Hf6BP2 (#189) | r2SCAN | elastic constant (C11) 297 GPa | elastic constant (C12) 89.0 GPa | elastic constant (C13) 104 GPa | elastic constant (C33) 262 GPa | elastic constant (C44) 122 GPa